Calculated properties

tetragonal Hg1 S4 Sn1 Zn2 in I4̄2m, (001) plane strained biaxially by -2%
functional: HSE06
strain normal to the (001) plane: 2.448 %

MnGaGe in P4/nmm, +3.6% biaxial strain in the (001) plane
functional: PBEsol
strain normal to the (001) plane: -2.225 %

LaAg2O4 in I41/a, -0.75% biaxial strain in the (001) plane
functional: r2SCAN
strain normal to the (001) plane: 0.586 %

tetragonal Ru1 Ta3 in P4/mmm, (001) plane strained biaxially by +0.75%
functional: r2SCAN
strain normal to the (001) plane: -0.702 %